Computed values

crystal, space group, system, method, remark, calculated band gap [eV]
trigonal HfMgN2, P3m1, -0.5% equibiaxial strain in (11-20), HSE06, -, 3.48
monoclinic Na2Se5, C2/m, +0.75% [001]/[010] shear strain, PBEsol, doubtful: the gap is so narrow that the bands may be crossed or inverted, 0.02
trigonal V2MnBaK2O8, P-3m1, "+2% biaxial strain parallel to (11-20), zero out-of-plane strain", HSE12, -, 4.62
orthorhombic Al5Pd3, Pmmm, -, LDA, -, 0.00
Fe7Pd, I4/mmm, on the lattice of Fe7Ni, HSE06, -, 0.00
monoclinic PbGe2Cl6, C2/m, uniaxial strain ε = -3% along [100], HSE06, -, 3.74
tetragonal IrLa2O5, I4/m, "+1.6% biaxial strain parallel to (100), zero out-of-plane strain", optB88-vdW, -, 0.00
H3CdSI3, P1, -, r²SCAN+D3(BJ), -, 2.62
Sr2TeBr2, R-3m, -, HSE06+D3, -, 3.70
tetragonal In2CaTe4, I422, -, HSE06, -, 1.43
tetragonal GaRu2Sc3, P4/mmm, +1% equibiaxial strain in (001), LDA, -, 0.00
CdGa4Bi4Se, R3m, at 2 GPa, MS-PBEl, -, 0.00